Computed values

Crystal	Symmetry	System	Functional	Remark	Result
Ca<sub>8</sub>N<sub>4</sub>S	F-43m	-	r2SCAN	-	strongest IR peak position 326 1/cm; infrared intensity I<sub>IR</sub> of the strongest IR-active phonon 8647 km/mol; combined IR intensity of all vibrational modes 12076 km/mol; ω<sub>LO</sub>,max 468 1/cm
Na2Te2O7	Imma	at 300 K	r2SCAN	-	median mean free path of heat-carrying phonons 20 nm; median phonon group velocity (heat-carrying modes) 3.2 km s⁻¹; thermal-conductivity-weighted median phonon lifetime 6.2 ps
CrInO<sub>3</sub>	R-3	-	r2SCAN+U	-	root mean square atomic displacement (In, ∥ c, 298 K) 0.064 Å; rms thermal displacement of In atoms normal to the c axis at 298 K 0.060 Å; root mean square atomic displacement (Cr, ∥ c, 298 K) 0.058 Å; rms thermal displacement of Cr atoms normal to the c axis at 298 K 0.054 Å; root mean square atomic displacement (O, ∥ c, 298 K) 0.073 Å; rms thermal displacement of O atoms normal to the c axis at 298 K 0.068 Å
Ca4TbO(BO3)3	Cm	-	r2SCAN	-	ω<sub>LO</sub>,max 1363 1/cm
InZr<sub>2</sub>P<sub>3</sub>O<sub>12</sub>	R-3c	-	r2SCAN	-	energy above the convex hull 0.0 meV atom⁻¹; atomisation energy per atom 6.03 eV/atom; crystal density 3.60 g cm⁻³
Sr<sub>6</sub>Sb<sub>2</sub>AsP	P2<sub>1</sub>/c	-	r2SCAN+rVV10	-	specific isochoric heat capacity c<sub>v</sub> at T = 298 K 0.276 J/(g K)
NaCa3RuO6	R-3c	-	r2SCAN and HSE06	-	strongest IR peak position 494 1/cm; infrared intensity I<sub>IR</sub> of the strongest IR-active phonon 1649 km/mol; combined IR intensity of all vibrational modes 9935 km/mol; ω<sub>LO</sub>,max 699 1/cm
SrIr2Ge2	I4/mmm	holes	HSE06+SOC	-	thermopower at 600 K for a doping level of 1e+18 cm⁻³ -1 μV/K; thermopower at 600 K for a doping level of 1e+19 cm⁻³ -1 μV/K; thermopower at 600 K for a doping level of 1e+20 cm⁻³ -1 μV/K; thermopower at 600 K for a doping level of 1e+21 cm⁻³ -1 μV/K
potassium tetrathiophosphate (K<sub>3</sub>PS<sub>4</sub>)	Pnma	-	r2SCAN+rVV10	-	mean on-site force constant Φ<sub>ii</sub> of K 32 N/m; mean on-site force constant Φ<sub>ii</sub> of P 375 N/m; mean on-site force constant Φ<sub>ii</sub> of S 132 N/m
ordered BaTe<sub>0.5</sub>Se<sub>0.5</sub>	R-3m	mobile electrons	r2SCAN+SOC	-	thermopower at 300 K for a doping level of 1e+18 cm⁻³ -494 μV/K; thermopower at 300 K for a doping level of 1e+19 cm⁻³ -298 μV/K; thermopower at 300 K for a doping level of 1e+20 cm⁻³ -124 μV/K; thermopower at 300 K for a doping level of 1e+21 cm⁻³ -31 μV/K
Ag<sub>3</sub>LaS<sub>3</sub>	R-3	-	r2SCAN	-	clamped-ion dielectric permittivity ε(∞) 6.97; ionic dielectric constant 8.01; refractive index 2.64; birefringence 0.067; sub-gap reflectivity R 0.203; optical polarizability 25.5 Å³ per formula unit
GaPdAgO<sub>4</sub>	Imma	-	r2SCAN	-	ω<sub>LO</sub>,max 642 1/cm
In<sub>2</sub>Se<sub>5</sub>	Cc	-	r2SCAN+SOC	-	intrinsic Seebeck coefficient at 900 K -547 μV/K
titanium(II) sulfide (TiS)	P-6m2	S 2p core electrons, reference: 2H-TaS2, in space group 194	r2SCAN	-	binding energy below the Fermi energy 162.65 eV; BE shift 1.84 eV; initial-state term of the binding energy shift ΔE<sub>B</sub> 1.58 eV; final-state contribution to the CLS 0.25 eV
LaAgP4O12	P21/c	-	r2SCAN	-	nearest-neighbour bond length d(P–O) 1.49 Å; nearest-neighbour bond length d(La–O) 2.45 Å; nearest-neighbour bond length d(Ag–O) 2.48 Å
Mg<sub>10</sub>Si<sub>3</sub>O<sub>14</sub>F<sub>4</sub>	Pnnm	-	r2SCAN	-	strongest IR peak position 386 1/cm; infrared intensity I<sub>IR</sub> of the strongest IR-active phonon 1779 km/mol; combined IR intensity of all vibrational modes 17981 km/mol; ω<sub>LO</sub>,max 1005 1/cm
taaffeite (Al<sub>8</sub>BeMg<sub>3</sub>O<sub>16</sub>)	-	-	r2SCAN	without LO-TO splitting	highest Γ-point phonon frequency 986 1/cm
ZnCd<sub>2</sub>Te<sub>3</sub>	Cc	-	r2SCAN and r2SCAN+rVV10	signs depend on the cell's orientation	Pockels coefficient r<sub>13</sub> 2.82 pm/V; Pockels coefficient r<sub>51</sub> 2.81 pm/V; Pockels coefficient r<sub>53</sub> -0.07 pm/V; Pockels coefficient r<sub>31</sub> -0.03 pm/V
AlInS<sub>3</sub>	Cmc2<sub>1</sub>	-	r2SCAN+rVV10 and r2SCAN	signs depend on the cell's orientation	piezoelectric stress coefficient e<sub>15</sub> 0.10 C/m2; piezoelectric stress coefficient e<sub>24</sub> 0.05 C/m2; piezoelectric stress coefficient e<sub>31</sub> 0.01 C/m2; piezoelectric stress coefficient e<sub>32</sub> 0.03 C/m2; piezoelectric stress coefficient e<sub>33</sub> -0.34 C/m2
silicon dioxide (SiO<sub>2</sub>)	I-42d	-	r2SCAN	-	mean on-site force constant Φ<sub>ii</sub> of Si 797 N/m; mean on-site force constant Φ<sub>ii</sub> of O 420 N/m
Sr<sub>3</sub>P<sub>2</sub>F	C2/c	F 1s core electrons, reference: LiF, in space group 225	r2SCAN	-	BE shift 3.45 eV; initial-state term of the binding energy shift ΔE<sub>B</sub> 5.13 eV; final-state contribution to the CLS -1.68 eV
BaPH	R3m	-	r2SCAN	-	one-dimensional r.m.s. amplitude of vibration of barium atoms at 298 K 0.111 Å; one-dimensional r.m.s. amplitude of vibration of phosphorus atoms at 298 K 0.117 Å; one-dimensional r.m.s. amplitude of vibration of hydrogen atoms at 298 K 0.199 Å
Ta<sub>2</sub>Ba<sub>2</sub>O<sub>7</sub>	Cmcm	-	r2SCAN	-	nearest-neighbour bond length d(Ta–O) 1.83 Å; nearest-neighbour bond length d(Ba–O) 2.58 Å
hexagonal SrNiO3	P63/mmc	-	r2SCAN+U	has imaginary modes; without LO-TO splitting	highest Γ-point phonon frequency 679 1/cm